Computed values

N/ZrSi$_{2}$(021) (Si-terminated surface), axes c < a < b, the most weakly bound atom of an adsorbed layer of 9.8 N atoms/nm² (6 per cell), with the others left on the surface, most stable site by rev-vdW-DF2 (remark: the layer reconstructs the surface, and other reconstructions may be lower) -> greatest distance moved by a host atom under the combined influence of the cell's N atoms 1.22 angstrom, elastic energy stored in the cell's host lattice by all its nitrogen atoms 5.06 eV